formula & system & method & remark & thermochemical threshold energy at 0 K [eV] \\
\hline
formation of [GeCl3]⁻ together with rearranged [NC4H8]⁺ by electron impact on GeCl3(NC4H8)(g) & ligand: pyrrolidino & r²SCAN-D4//ωB97X-D3(BJ) & not checked against measurements & 4.40 \\